Computed values

Formula & Symmetry & Theory & Reflectance dip wavelength [nm] & dip reflectance [%] \\
\hline
Sc₃PdO & I4/mcm & r2SCAN & 400 & 37 \\
La₃Mg₄Pt₄ & Immm & r2SCAN & 420 & 41 \\
Li₃Rh₂Ga₃ & R3m & r2SCAN & 400 & 42 \\
AgBiTeO₆ & P3̄1c & r2SCAN & 610 & 10 \\